Relaxed structures from a DFT study of Co (Fm-3m); in shear on (111) along [-1-12]

They can include metastable forms, forms that only their symmetry keeps from distorting, and reference structures, such as a clean host or a free molecule. Many lattices were held, and may come from another functional.

The crystal (Co, net moment 1.6 μB), relaxed in PBEsol with its shear strain held at 1.4% and its other strains free:
{"group": "C2/m", "cell": {"a": 4.257, "b": 2.447, "c": 2.438, "beta": 124.78}, "sites": [["Co", "2a", 0, 0, 0]]}

The crystal (Co, net moment 1.6 μB), relaxed in PBEsol with its shear strain held at 3.5% and its other strains free:
{"group": "C2/m", "cell": {"a": 4.271, "b": 2.439, "c": 2.418, "beta": 124.04}, "sites": [["Co", "2a", 0, 0, 0]]}

The crystal (Co, net moment 1.6 μB), relaxed in PBEsol with its shear strain held at 7% and its other strains free:
{"group": "C2/m", "cell": {"a": 4.292, "b": 2.425, "c": 2.387, "beta": 122.74}, "sites": [["Co", "2a", 0, 0, 0]]}

The crystal (Co, net moment 1.6 μB), relaxed in PBEsol with its shear strain held at 10.5% and its other strains free:
{"group": "C2/m", "cell": {"a": 4.31, "b": 2.413, "c": 2.358, "beta": 121.33}, "sites": [["Co", "2a", 0, 0, 0]]}

The crystal (Co, net moment 1.6 μB), relaxed in PBEsol with its shear strain held at 14% and its other strains free:
{"group": "C2/m", "cell": {"a": 4.32, "b": 2.404, "c": 2.333, "beta": 119.8}, "sites": [["Co", "2a", 0, 0, 0]]}

The crystal (Co, net moment 1.6 μB), relaxed in PBEsol with its shear strain held at 17.5% and its other strains free:
{"group": "C2/m", "cell": {"a": 4.322, "b": 2.399, "c": 2.312, "beta": 118.14}, "sites": [["Co", "2a", 0, 0, 0]]}

The crystal (Co, net moment 1.6 μB), relaxed in PBEsol with its shear strain held at 21% and its other strains free:
{"group": "C2/m", "cell": {"a": 4.311, "b": 2.399, "c": 2.297, "beta": 116.27}, "sites": [["Co", "2a", 0, 0, 0]]}

The crystal (Co, net moment 1.7 μB), relaxed in PBEsol with its shear strain held at 28% and its other strains free:
{"group": "C2/m", "cell": {"a": 4.266, "b": 2.409, "c": 2.279, "beta": 112.21}, "sites": [["Co", "2a", 0, 0, 0]]}

The crystal (Co, net moment 1.7 μB), relaxed in PBEsol with its shear strain held at 31.5% and its other strains free:
{"group": "C2/m", "cell": {"a": 4.248, "b": 2.411, "c": 2.275, "beta": 110.2}, "sites": [["Co", "2a", 0, 0, 0]]}

The crystal (Co, net moment 1.7 μB), relaxed in PBEsol with its shear strain held at 24.5% and its other strains free:
{"group": "C2/m", "cell": {"a": 4.29, "b": 2.404, "c": 2.286, "beta": 114.27}, "sites": [["Co", "2a", 0, 0, 0]]}

The crystal (Co, net moment 1.8 μB), relaxed in r2SCAN with its shear strain held at 1.4% and its other strains free:
{"group": "C2/m", "cell": {"a": 4.312, "b": 2.476, "c": 2.469, "beta": 124.8}, "sites": [["Co", "2a", 0, 0, 0]]}

The crystal (Co, net moment 1.8 μB), relaxed in r2SCAN with its shear strain held at 3.5% and its other strains free:
{"group": "C2/m", "cell": {"a": 4.328, "b": 2.466, "c": 2.448, "beta": 124.08}, "sites": [["Co", "2a", 0, 0, 0]]}

The crystal (Co, net moment 1.8 μB), relaxed in r2SCAN with its shear strain held at 7% and its other strains free:
{"group": "C2/m", "cell": {"a": 4.352, "b": 2.452, "c": 2.417, "beta": 122.79}, "sites": [["Co", "2a", 0, 0, 0]]}

The crystal (Co, net moment 1.9 μB), relaxed in r2SCAN with its shear strain held at 10.5% and its other strains free:
{"group": "C2/m", "cell": {"a": 4.368, "b": 2.44, "c": 2.389, "beta": 121.36}, "sites": [["Co", "2a", 0, 0, 0]]}

The crystal (Co, net moment 1.9 μB), relaxed in r2SCAN with its shear strain held at 14% and its other strains free:
{"group": "C2/m", "cell": {"a": 4.377, "b": 2.43, "c": 2.365, "beta": 119.79}, "sites": [["Co", "2a", 0, 0, 0]]}

The crystal (Co, net moment 1.9 μB), relaxed in r2SCAN with its shear strain held at 17.5% and its other strains free:
{"group": "C2/m", "cell": {"a": 4.374, "b": 2.423, "c": 2.344, "beta": 118.07}, "sites": [["Co", "2a", 0, 0, 0]]}

The crystal (Co, net moment 1.9 μB), relaxed in r2SCAN with its shear strain held at 21% and its other strains free:
{"group": "C2/m", "cell": {"a": 4.359, "b": 2.421, "c": 2.329, "beta": 116.17}, "sites": [["Co", "2a", 0, 0, 0]]}

The crystal (Co, net moment 1.9 μB), relaxed in r2SCAN with its shear strain held at 19.25% and its other strains free:
{"group": "C2/m", "cell": {"a": 4.368, "b": 2.421, "c": 2.336, "beta": 117.14}, "sites": [["Co", "2a", 0, 0, 0]]}

The crystal (Co, net moment 1.9 μB), relaxed in r2SCAN with its shear strain held at 20.12% and its other strains free:
{"group": "C2/m", "cell": {"a": 4.364, "b": 2.42, "c": 2.333, "beta": 116.66}, "sites": [["Co", "2a", 0, 0, 0]]}

The crystal (Co, net moment 1.9 μB), relaxed in r2SCAN with its shear strain held at 18.55% and its other strains free:
{"group": "C2/m", "cell": {"a": 4.371, "b": 2.421, "c": 2.339, "beta": 117.52}, "sites": [["Co", "2a", 0, 0, 0]]}

The crystal (Co, net moment 1.7 μB), relaxed in RPBE with its shear strain held at 1.4% and its other strains free:
{"group": "C2/m", "cell": {"a": 4.364, "b": 2.509, "c": 2.5, "beta": 124.78}, "sites": [["Co", "2a", 0, 0, 0]]}

The crystal (Co, net moment 1.7 μB), relaxed in RPBE with its shear strain held at 3.5% and its other strains free:
{"group": "C2/m", "cell": {"a": 4.378, "b": 2.5, "c": 2.478, "beta": 124.04}, "sites": [["Co", "2a", 0, 0, 0]]}

The crystal (Co, net moment 1.7 μB), relaxed in RPBE with its shear strain held at 7% and its other strains free:
{"group": "C2/m", "cell": {"a": 4.4, "b": 2.487, "c": 2.446, "beta": 122.74}, "sites": [["Co", "2a", 0, 0, 0]]}

The crystal (Co, net moment 1.7 μB), relaxed in RPBE with its shear strain held at 10.5% and its other strains free:
{"group": "C2/m", "cell": {"a": 4.42, "b": 2.473, "c": 2.417, "beta": 121.35}, "sites": [["Co", "2a", 0, 0, 0]]}

The crystal (Co, net moment 1.7 μB), relaxed in RPBE with its shear strain held at 14% and its other strains free:
{"group": "C2/m", "cell": {"a": 4.43, "b": 2.464, "c": 2.392, "beta": 119.81}, "sites": [["Co", "2a", 0, 0, 0]]}

The crystal (Co, net moment 1.7 μB), relaxed in RPBE with its shear strain held at 17.5% and its other strains free:
{"group": "C2/m", "cell": {"a": 4.431, "b": 2.46, "c": 2.371, "beta": 118.12}, "sites": [["Co", "2a", 0, 0, 0]]}

The crystal (Co, net moment 1.7 μB), relaxed in RPBE with its shear strain held at 21% and its other strains free:
{"group": "C2/m", "cell": {"a": 4.416, "b": 2.462, "c": 2.355, "beta": 116.22}, "sites": [["Co", "2a", 0, 0, 0]]}

The crystal (Co, net moment 1.8 μB), relaxed in RPBE with its shear strain held at 24.5% and its other strains free:
{"group": "C2/m", "cell": {"a": 4.393, "b": 2.468, "c": 2.344, "beta": 114.22}, "sites": [["Co", "2a", 0, 0, 0]]}

The crystal (Co, net moment 1.8 μB), relaxed in RPBE with its shear strain held at 28% and its other strains free:
{"group": "C2/m", "cell": {"a": 4.37, "b": 2.472, "c": 2.337, "beta": 112.17}, "sites": [["Co", "2a", 0, 0, 0]]}

The crystal (Co, net moment 1.8 μB), relaxed in RPBE with its shear strain held at 35% and its other strains free:
{"group": "C2/m", "cell": {"a": 4.337, "b": 2.472, "c": 2.333, "beta": 108.17}, "sites": [["Co", "2a", 0, 0, 0]]}

The crystal (Co, net moment 1.8 μB), relaxed in RPBE with its shear strain held at 38.5% and its other strains free:
{"group": "C2/m", "cell": {"a": 4.326, "b": 2.471, "c": 2.333, "beta": 106.22}, "sites": [["Co", "2a", 0, 0, 0]]}

The crystal (Co, net moment 1.8 μB), relaxed in RPBE with its shear strain held at 31.5% and its other strains free:
{"group": "C2/m", "cell": {"a": 4.353, "b": 2.472, "c": 2.334, "beta": 110.16}, "sites": [["Co", "2a", 0, 0, 0]]}
